[r²SCAN+rVV10] ZrCp(NMe2)3 adsorbed on bare Al(111), coverage 0.91 per nm², intact (remark: partly dissociated, with a bond stretched by over 18%; some Bader basins are ill defined): net Bader charge of the adsorbate = -0.67 e
[r²SCAN+rVV10] substrate-free HfO₂ film with a thickness of 6 cation layers, cut parallel to the (100) plane of the polar Pca21 crystal, polar c axis, 1×2 surface cell (51 Å²), unpassivated, 1 Mg_Hf + 1 V_O per cell, Mg in the subsurface (second) cation layer (remark: not checked against measurements): average change in bond vectors upon doping, cation layer 1 counted from the surface near the dopants = 0.61 Å, average change in bond vectors upon doping, cation layer 2 counted from the surface near the dopants = 0.58 Å, average change in bond vectors upon doping, cation layer 3 counted from the surface near the dopants = 0.17 Å, average change in bond vectors upon doping, cation layer 4 counted from the surface near the dopants = 0.06 Å, average change in bond vectors upon doping, cation layer 5 counted from the surface near the dopants = 0.04 Å, average change in bond vectors upon doping, cation layer 6 counted from the surface near the dopants = 0.02 Å